Simulation summary

With PBEsol, we obtain for In$_7$AlP$_7$As (Pm) a cell volume per atom of 25.0 Å^3/atom.